Formula; Symmetry; Case; Theory; Remark; Result
Fe2STe; -; sheet; DFT-LDA; doubtful; computed VBM–CBM gap 0.00 eV
In6SbAs2P3; P31m, trigonal; (10-10) surface, 13.0-Å-thick slab; DFT (r2SCAN); -; "avg. NN distance rNN 2.575 angstrom; distance between the top and bottom atomic planes of the slab 11.43 angstrom; minimum interatomic distance 2.492 angstrom"